DFT results

With r2SCAN+U, we obtain for monoclinic K₄V₇SbO₂₀ (Pm, #6) a largest site-resolved magnetic moment of 0.69 μ_B, a saturation magnetisation μ_0M_s of 0.00 T and an energetic preference for ferromagnetism over the lowest-lying alternative ordering of -3 meV per magnetic atom.